According to DFT (PBE), ScNiBeAl (#216) has a net moment of 0.00 μB/atom.
At the r2SCAN meta-GGA level, LiPdAu2Sn4 (#186) shows a net moment of 0.00 μB/atom.